Computed values

Cu3 Ga4 In1 Y2 (space group P-4m2); r2SCAN; average volume of yttrium atoms by Bader partitioning: 16.3 Å^3; average volume of copper atoms by Bader partitioning: 16.9 Å^3; average volume of indium atoms by Bader partitioning: 21.3 Å^3; average volume of gallium atoms by Bader partitioning: 18.6 Å^3
Ga1 Ir1 Mg4 (space group I4/mcm); r2SCAN; average volume of magnesium atoms by Bader partitioning: 9.0 Å^3; average volume of iridium atoms by Bader partitioning: 44.9 Å^3; average volume of gallium atoms by Bader partitioning: 34.7 Å^3
As4 Ge1 Si2 (space group I-42m); r2SCAN; average volume of germanium atoms by Bader partitioning: 19.3 Å^3; average volume of silicon atoms by Bader partitioning: 15.3 Å^3; average volume of arsenic atoms by Bader partitioning: 26.6 Å^3
Ga3 Ni4 Ti2 (space group C2/m); r2SCAN; average volume of titanium atoms by Bader partitioning: 9.9 Å^3; average volume of nickel atoms by Bader partitioning: 13.8 Å^3; average volume of gallium atoms by Bader partitioning: 14.1 Å^3
In1 Pt2 Sr1 Zn1 (space group I-4m2); r2SCAN; average volume of strontium atoms by Bader partitioning: 18.4 Å^3; average volume of platinum atoms by Bader partitioning: 27.3 Å^3; average volume of zinc atoms by Bader partitioning: 15.2 Å^3; average volume of indium atoms by Bader partitioning: 19.0 Å^3
Cl2 I4 K2 Pu1 (space group C2/m); r2SCAN+U; average volume of potassium atoms by Bader partitioning: 25.6 Å^3; average volume of plutonium atoms by Bader partitioning: 19.8 Å^3; average volume of iodine atoms by Bader partitioning: 54.0 Å^3; average volume of chlorine atoms by Bader partitioning: 36.6 Å^3
Mn5Co6Ge (space group Immm); r2SCAN; average volume of manganese atoms by Bader partitioning: 10.4 Å^3; average volume of cobalt atoms by Bader partitioning: 12.1 Å^3; average volume of germanium atoms by Bader partitioning: 13.2 Å^3
Ga2 Ge1 Si1 Sr3 (space group Imm2); r2SCAN; average volume of strontium atoms by Bader partitioning: 21.4 Å^3; average volume of gallium atoms by Bader partitioning: 25.4 Å^3; average volume of germanium atoms by Bader partitioning: 37.9 Å^3; average volume of silicon atoms by Bader partitioning: 37.4 Å^3
La1 Mn2 O6 Sr1 (space group Imm2); r2SCAN+U; average volume of strontium atoms by Bader partitioning: 14.9 Å^3; average volume of lanthanum atoms by Bader partitioning: 17.3 Å^3; average volume of manganese atoms by Bader partitioning: 6.9 Å^3; average volume of oxygen atoms by Bader partitioning: 11.5 Å^3
LaAgGa (space group Imm2); r2SCAN; average volume of lanthanum atoms by Bader partitioning: 23.4 Å^3; average volume of silver atoms by Bader partitioning: 24.7 Å^3; average volume of gallium atoms by Bader partitioning: 22.6 Å^3
K1 La9 O26 Si6 (space group P3); r2SCAN; average volume of potassium atoms by Bader partitioning: 16.8 Å^3; average volume of lanthanum atoms by Bader partitioning: 18.4 Å^3; average volume of silicon atoms by Bader partitioning: 2.8 Å^3; average volume of oxygen atoms by Bader partitioning: 15.2 Å^3
B6 Co12 Tm1 (space group R-3m); r2SCAN; average volume of thulium atoms by Bader partitioning: 14.6 Å^3; average volume of cobalt atoms by Bader partitioning: 10.3 Å^3; average volume of boron atoms by Bader partitioning: 7.7 Å^3